Yb2AgRu3Si4 (C222) by optB88-vdW (remark: doubtful: it includes the strain energy of another functional's geometry) -> energy of mixing from YbRu2Si2 and YbAg2Si2 in the I4/mmm structure 28.70 meV/atom